First-principles data

| Compound | Symmetry | Functional | Remark | Energy of mixing from InSe and AlSe in the Fm-3m structure [meV/atom] |
|---|---|---|---|---|
| AlIn3Se4 | Pm-3m, No. 221 | DFT-HSE06 | doubtful: the cell and its end members may not have kept one structure | 36.24 |